Calculated properties

DFT-r2SCAN run on N vacancy near the interface of SiO2 on Si3N4, interface 1, depth 0.7 Å into a-Si3N4, 3 silicon neighbors (remark: one site in one model; the defect moves or rebonds away from this site; the same calculation in HSE06 missed its lab check) finished: transition level above valence band of amorphous Si3N4 (+1/-1) = 2.43 eV